amorphous In-Ga-Zn oxide (In:Ga:Zn = 4:1:1), O atom (bonded to 3 In at 2.12 to 2.21 Å), defect-free, quenched sample 6 / r²SCAN with semicore states (remark: such values missed their lab check; a learned potential made the glass) / quadrupole coupling C_Q of ¹⁷O 2.14 MHz